- Ga dangling bond with two As and one O back-bond near the Al2O3/Ga-terminated GaAs(001) interface, 0.8 Å into the GaAs from interface 1, the upper cation-terminated (001) face of GaAs against Al2O3, total charge +1, reaction: Ga-H + H in a bond of the channel → bare Ga + H2: r2SCAN (remark: one path at one site in one model; the bonds that change differ from those named; not checked against measurements) ETS − EFS 1.02 eV